Q: What does DD-PBE0 on HSE06 geometries give for a K substitutional on Al (K_Al) in aluminium nitride (charge +1, spin 3/2, about C3v symmetry, nucleus: Al with 4 N at 1.86 to 1.89 Å, 1.89 Å from the atom with the most spin, mean of 6 alike) (remark: a state with opposed spins is lower; the ground state is unsure; the sign means little, as η is near 1)?
A: The ²⁷Al quadrupolar coupling constant is 4.65 MHz.

Task: estimate the hybrid DFT (HSE06) result for Co at an interstitial site (Co_i) in corundum (aluminium oxide) (charge 0, spin 1/2, about C1 symmetry, nucleus: Al with 5 O at 1.83 to 1.99 Å, 2.38 Å from the atom with the most spin) (remark: this charge is never the stable one).
Answer: ²⁷Al quadrupolar coupling constant 4.99 MHz, asymmetry parameter η 0.33, N↑ − N↓ in the atom's Voronoi cell -0.015 electrons, site-projected net spin of s character (PAW sphere) -0.004 electrons, net p-electron spin within the atom's projector augmented-wave sphere -0.005 electrons and d-orbital spin population in the atom's PAW sphere -0.002 electrons